First-principles data

HISS run on interstitial H near the interface of SiO2 on Si(001) (model 3), 5.6 Å into the amorphous SiO2 from interface 1, bonded to 1 O at charge +1, bonded to 1 Si at charge -1 (remark: one site in one model; one charge is only metastable; a lower state of another sort isn't counted; the same calculation in HSE06 missed its lab check) finished: Et − Ev (+1/0), Si = 1.76 eV
hybrid DFT (HSE06) run on Si(110) topped by SiO2 and then HfO2, Si dangling bond (backed by three Si, a centre of the Pb family) near the interface, d = 0.9 Å into Si, interface 4: lower Si(110)/SiO2 (remark: one site in one model; this method failed its lab check) finished: Et − Ev (+1/0), Si = 0.19 eV, EC − Et (+1/0, Si) = 0.94 eV, trap energy ET − EV for the +1/0 transition, with respect to the a-HfO2 valence band = 2.77 eV, energy from the +1/0 transition level up to the amorphous HfO2 CBM = 2.78 eV, trap energy ET − EV for the +1/0 transition, with respect to the a-SiO2 valence band = 3.78 eV, energy from the +1/0 transition level up to the amorphous SiO2 CBM = 3.69 eV